Bi2Ba4S (I4/mmm) by DFT-PBEsol -> formation energy -1.21 eV/atom
ordered W0.5Mo0.5N (P-6m2) by RPA@r2SCAN -> formation energy -0.22 eV/atom
AlNi2Mg (Fm-3m) by vdW-DF-cx -> formation energy -0.41 eV/atom
InCsS2 (R-3m) by DFT-HSE06 -> formation energy -0.93 eV/atom
YNiIn (P-62m) by DFT-r2SCAN -> formation energy -0.57 eV/atom
MnTi4Se8 (C2/m) by DFT-r2SCAN (remark: doubtful: it includes the strain energy of another functional's geometry) -> formation energy -1.26 eV/atom
Ag3TeF8 (C222) by DFT-r2SCAN (remark: doubtful: it includes the strain energy of another functional's geometry) -> formation energy -1.53 eV/atom
K3SeO4F (P-43m) by DFT-HSE06 (remark: doubtful: two programs disagree under PBEsol) -> formation energy -1.76 eV/atom
Al2STe2 (C2/m) by r2SCAN+D3(BJ) -> formation energy -0.75 eV/atom
ordered Hg0.5Zn0.5Te (P63mc) by PET-OMat-S (machine-learned potential) -> formation energy -0.30 eV/atom
Al3Fe2 (P-3m1) by DFT-PBEsol (remark: not the ground state) -> formation energy -0.24 eV/atom
Sc2N3 (P-3m1) by DFT (LDA) (remark: doubtful: it relaxed to a cell whose proportions differ from the given one's by over 8%) -> formation energy -0.83 eV/atom
Ga2S2ClI (Pmm2) by DFT (LDA) (remark: doubtful: it includes the strain energy of another functional's geometry) -> formation energy -0.80 eV/atom
Au3Fe2Ge (P63/mmc) by SevenNet-l3i5 (machine-learned potential) (remark: doubtful: it relaxed to a cell whose proportions differ from the given one's by over 8%) -> formation energy 0.34 eV/atom
ordered MoS1.5Te0.25Se0.25 (Pm) by DFT (LDA) (remark: doubtful: it includes the strain energy of another functional's geometry) -> formation energy -0.95 eV/atom
Hf2Pd3Ag (P4mm) by SevenNet-0 (machine-learned potential) -> formation energy -0.64 eV/atom
Ti2CoNiSi2 (R3m) by PET-OMat-S (machine-learned potential) -> formation energy -0.39 eV/atom
Bi2SnHg (P4/mmm) by DFT (LDA) (remark: doubtful: it includes the strain energy of another functional's geometry) -> formation energy 0.17 eV/atom
CrWO6 (P4/nmm) by DFT-PBEsol -> formation energy -1.78 eV/atom
SnMg6SSe6 (R3m) by DFT-PBEsol -> formation energy -1.15 eV/atom
SnTi2 (P63/mmc) by DFT-HSE06 (remark: doubtful: it includes the strain energy of another functional's geometry) -> formation energy -0.38 eV/atom
Ti2WCr3 (P4/mmm) by MACE-MPA-0 (machine-learned potential) -> formation energy 0.02 eV/atom
CdPb3S4 (Imma) by MS0 (remark: doubtful: it includes the strain energy of another functional's geometry) -> formation energy -0.49 eV/atom
LaTlSeTe (P-6m2) by DFT-HSE06 -> formation energy -1.47 eV/atom